Calculated properties

Task: estimate the harmonic transition-state theory on rev-vdW-DF2 result for the reaction BHOC(CH3)(CHC(CH3)(O))* → acac* + BH* on Pt(111) (acac: acetylacetonate) (remark: this method missed its lab check on barriers).
Answer: log10 kf(200 °C) in s⁻¹ 1.9, log10 kf(300 °C) in s⁻¹ 3.8, log10 kf(400 °C) in s⁻¹ 5.2 and log10 of the reverse reaction rate per site in s⁻¹ at unit coverages and 300 °C 7.9

Q: What does DD-PBE0 on HSE06 geometries give for an Al_Zr-Sc_Hf pair in HfZrO₄ (space group Pc) (polar orthorhombic phase, Hf and Zr in alternate (001) planes, charge -1, spin 1/2, about C1 symmetry, nucleus: Al with 6 O at 1.92 to 2.00 Å, part of the defect, 1.94 Å from the atom with the most spin) (remark: this charge is never the stable one; the isotropic part lacks core polarization)?
A: The a_iso(²⁷Al) is -25.0 MHz and the b(²⁷Al) = (A∥ − A_iso)/2 is 1.02 MHz.

Task: estimate the rev-vdW-DF2 result for an ordered monolayer of the carboxylic acid C7H5F9O2 (R-COOH → RCOO* + ½ H2, R = 1H,1H,2H,2H-perfluorohexyl) on bare W(110) (2.36 molecules per nm², 1 per cell) (remark: this kind of calculation missed its lab check; such tilts were far too large; a carboxylate has bent over, and binds through its carbon too).
Answer: chain tilt angle from the surface normal 61 deg

Task: estimate the r2SCAN+rVV10 result for the reaction Ga-O + NH3 → Ga-NH2 + H-O of one molecule with one Ga-O bond in InGaZnO₄ (amorphous) (for a representative 1.84 Å bond between the Ga under attack (bound to 4 O) and the leaving-group O (bound to 2 Ga and 1 Zn, at 118° and 122° to the bond)) (remark: not checked against measurements; a learned potential made the glass; other bonds change too; the search is unsure in glasses with a metal).
Answer: pre-reactive complex energy relative to the separated reactants (free molecule and empty glass) 0.26 eV

Q: What does HSE06 ΔSCF on r2SCAN+rVV10 geometries give for a surface N atom (bonded to 4 Al, and to W of the adsorbate; 0.8 Å below the adsorbate-free surface's top heavy atom) beside reacted W(NtBu)2(NMe2)2 (split into C10H24N3W (on Al and N) and C2H6N (on Al)) on clean AlN(101̄0) (at a coverage of 0.59/nm²) (remark: its lab check passed, but had no case like this; other products may be lower)?
A: The N 1s BE (vs. E_vac of the adsorbate-free surface, one-point calibration to experiment) is 401.50 eV and the N 1s CLS relative to the substrate component is 0.37 eV.

Task: estimate the r2SCAN+rVV10 result for the reaction Ge-S + H2S → Ge-SH + H-S of one molecule with one Ge-S bond in GeS₂ (amorphous) (at a single typical bond 2.21 Å long, where the attacked germanium has 4 Ge–S bonds and the leaving sulfur has 2 S–Ge bonds 98° apart, ahead of the molecule's arrival) (remark: a learned potential made the glass).
Answer: Bader atomic charge Q of the attacked germanium centre 1.34 e and Bader effective charge of the departing S atom -0.70 e

Q: What does r²SCAN give for a Bi_In center in zinc-blende InP (space group F4̄3m) (charge state +2) (remark: such values missed their lab check, which had only other elements; one k-point can split like atoms by about 0.3 eV)?
A: The initial-state P 2p core-level shift (CLS) in binding energy vs. pristine bulk, mean over 4 atoms 2.6 Å from the defect centre is 1.20 eV and the initial-state In 3d core-level shift (CLS) in binding energy vs. pristine bulk, mean over 11 atoms 4.2 Å from the defect centre is 0.55 eV.

Q: What does rev-vdW-DF2//r2SCAN+rVV10 give for the reaction HF(g) → HF(surface, split or whole) on α-quartz SiO2(10-10) with 7.6 vicinal silanols per nm², after adsorbing 0.8 HF per nm² (1.31 nm² cell) (remark: not checked against measurements)?
A: The mean energy of reaction for building up this coverage from zero is -0.73 eV.

Task: estimate the HSE06 ΔSCF on r2SCAN+rVV10 geometries result for an N atom (bonded to H, and to O and 2 Hf of the surface) of intact adsorbed NH on a-HfO₂ functionalized with OH at 6.7 groups/nm² (at a coverage of 0.84/nm²) (remark: its lab check passed, but had no case like this; one small patch, and a learned potential made the glass; a bond of the surface opens).
Answer: N 1s BE (vs. E_vac of the adsorbate-free surface, one-point calibration to experiment) 403.47 eV

Task: estimate the HSE result for La on Al's site next to interstitial O in α-Al2O3 (space group R-3c) (in its lowest form at each charge) (remark: not checked against measurements).
Answer: trace of the relaxation volume tensor for q = -2, EF at the VBM 28.7 Å³, relaxation volume for q = -2, EF at the CBM 12.3 Å³, change in formation energy per unit tensile biaxial strain in the (001) plane for charge state -2 with the Fermi level at the valence band maximum -1093 meV/%, dE_f/dε for uniaxial stress ∥ [100] (ε > 0 in tension, q = -2, EF = E_VBM, min. over orientations) -408 meV/% and strain coefficient of the formation energy (tension positive) for uniaxial loading along [100] with free lateral relaxation, most positive over orientations, charge -2, Fermi level at EV -362 meV/%

Task: estimate the optB86b-vdW on r2SCAN geometries result for Mn migration by the vacancy mechanism in TiB2 (space group P6/mmm) (on Ti's site, paired with a vacancy of Ti) (remark: not checked against measurements; activation energies built on it missed their lab check).
Answer: activation energy for migration within the (001) plane 5.48 eV, upper bound on the barrier to 3D long-range migration, Em 8.65 eV and E_saddle,max (solute hops) − E_min (solute–vacancy pair) 3.67 eV

Task: estimate the transition-state theory with Eckart tunneling on PBE0-D3(BJ)//ωB97X-D3(BJ) result for the gas-phase conversion of Zr(CH₃O)Cl₃ to Zr(CH₃O)₂Cl₂ via protonolysis by CH₃OH with release of HCl (remark: the same calculation in ωB97M-V missed its lab check on rates).
Answer: base-10 logarithm of the limiting high-pressure rate constant k∞ in cm³ molecule⁻¹ s⁻¹ at 100 °C -15.1, base-10 logarithm of the limiting high-pressure rate constant k∞ in cm³ molecule⁻¹ s⁻¹ at 200 °C -14.9, base-10 logarithm of the limiting high-pressure rate constant k∞ in cm³ molecule⁻¹ s⁻¹ at 300 °C -14.7 and base-10 logarithm of the limiting high-pressure rate constant k∞ in cm³ molecule⁻¹ s⁻¹ at 400 °C -14.5

Q: What does r2SCAN+rVV10 give for polar orthorhombic (Pca21) HfO2 with Ba on 6.25% of the cation sites and Ta on 12.5% of the cation sites (stress-free, one quasi-random Hf26Ta4Ba2O64 cell, uniform polarization reversal through the tetragonal structure) (remark: this method missed its lab check; the tetragonal structure is no minimum here, so the path may pass by others; real films switch at far lower fields)?
A: The Ec,int from the path's maximum slope, forward direction is 14.5 MV/cm and the backward intrinsic coercive field (maximum-slope estimate from the switching path) is 15.6 MV/cm.

Task: estimate the LAK on r2SCAN geometries result for an O atom (bonded to 3 In; 3.14 Å from the defect) at an O vacancy with one H 3.7 Å away (charge -1; as H on metal; the missing O was bonded to 1 In, 1 Ga and 2 Zn; the metals nearest to the vacant site are Zn at 1.6 Å, In at 2.0 Å, In at 2.2 Å, Zn at 2.3 Å and Ga at 3.0 Å) in amorphous In-Ga-Zn oxide (In:Ga:Zn = 4:2:3) (remark: such values missed their lab check; a learned potential made the glass; it may ionize in a larger cell; metals trap two of the electrons, and in HSE06 such forms are almost never as stable as charge +1).
Answer: ¹⁷O C_Q 5.30 MHz

Task: estimate the r2SCAN+rVV10 result for Be-Si codoped zincblende GaN with 4.17% and 4.17% of the cations replaced, respectively (unstressed, disorder represented by a single Ga₄₄Be₂Si₂N₄₈ quasirandom cell).
Answer: cell volume per cation 22.11 Å³

Task: estimate the r2SCAN+rVV10 result for perovskite (BaTiO₃)_8 containing 1 Ba-site La and 1 O-site N (lowest-energy arrangement identified, zero stress, space group Cm (No. 8)) (remark: not checked against measurements).
Answer: calculated energy gap 1.96 eV

Task: estimate the PBEsol ΔSCF on r2SCAN+rVV10 geometries result for a Ge atom (bonded to 4 Cl, and to O of the surface) of intact adsorbed GeCl4 on Ir(111), with a quarter layer of O in fcc hollows (2×2) (coverage 0.98 per nm²) (remark: its lab check passed, but had no case like this; a 3p hole stands in for the 3d one; at best metastable, as a reacted form is lower).
Answer: Ge 3d5/2 BE (vs. EF, one-point calibration to experiment) 30.64 eV

Task: estimate the harmonic transition-state theory on r2SCAN+rVV10//rev-vdW-DF2 result for TiBr₄* + H* -> TiBr₃* + HBr* on Si/Ti-terminated C54 TiSi₂ (131) (lattice parameters a < b < c) (remark: the same calculation in rev-vdW-DF2 missed its lab check on barriers; the path's real top is probably higher; probably too high; only an estimate, as no saddle converged).
Answer: log10 of the forward rate coefficient in s⁻¹ per surface site at 200 °C, for unit coverages of the reactants 0.6 and log10 of the reverse reaction rate per site in s⁻¹ at unit coverages and 300 °C 8.9

Task: estimate the rev-vdW-DF2 result for MoO₂Cl on the Si-terminated (110) surface of Mo₃Si precovered with 11.8 O/nm² (surface cell area 1.35 nm²) (remark: the surface itself rearranges; the layer rearranges into a higher form than its reference, and a lower one may exist; the layer has a lower arrangement that the search missed).
Answer: Bader charge on the adsorbate (net) -1.72 e, adsorption-induced work function change 0.22 eV and highest adsorbate normal-mode frequency (harmonic approximation) 676 cm-1

Q: What does r2SCAN + T-matrix give for a P_O center in wurtzite BeO (space group P6₃mc) (charge-neutral, 1 unpaired spin) (remark: not checked against measurements; leaves out scattering by the defect's spin or reorientation; the change in the bonds probably reaches beyond the atoms calculated)?
A: The lowest resonance frequency of phonon scattering from scattering phase shifts, sharp and broad resonances alike is 5.2 THz.

Task: estimate the HSE06 on r2SCAN geometries result for an In atom (bonded to 5 O; 2.80 Å from the defect) at interstitial H (charge -1; as a hydroxyl; nearest metals In at 2.3 Å, In at 2.7 Å, In at 2.7 Å, In at 2.8 Å and In at 3.1 Å) in a-In₂O₃ (remark: such values missed their lab check, which had only other elements; a learned potential made the glass; it may ionize in a larger cell; metals trap two of the electrons, and in HSE06 such forms are almost never as stable as charge +1; includes a lasting rearrangement of the glass).
Answer: quadrupole coupling constant C_Q of ¹¹⁵In 174 MHz

Task: estimate the rev-vdW-DF2 result for an ordered monolayer of the thiol C10H5F17S (R-SH → RS* + ½ H2, R = 1H,1H,2H,2H-perfluorodecyl) on bare Al(111) (2.9 molecules per nm², 1 per cell) (remark: not checked against measurements).
Answer: φ (uncoated substrate) 4.24 eV

Task: estimate the r2SCAN+rVV10 result for the reaction HI(g) → I(surface) + 1/2 H2(g) on I-covered TiN(100) at a coverage of 11.2 I atoms/nm², starting from the clean surface (0.71 nm² surface cell) (remark: not checked against measurements; a rebuilt layer, which a real surface needn't reach).
Answer: mean energy of reaction for building up this coverage from zero -0.98 eV

Task: estimate the transition-state theory on rev-vdW-DF2//r2SCAN+rVV10 result for the reaction AlMe2* → AlMe* + Me* (further dissociation; following AlMe3 → AlMe2* + Me*; the grafted Al is bonded to three Cu of the surface) on bare Cu(111) (0.88 nm² cell) (remark: not checked against measurements).
Answer: base-10 logarithm of the barrier-crossing rate constant in s⁻¹ at 100 °C 3.9, base-10 logarithm of the barrier-crossing rate constant in s⁻¹ at 200 °C 5.5, base-10 logarithm of the barrier-crossing rate constant in s⁻¹ at 300 °C 6.6 and base-10 logarithm of the barrier-crossing rate constant in s⁻¹ at 400 °C 7.4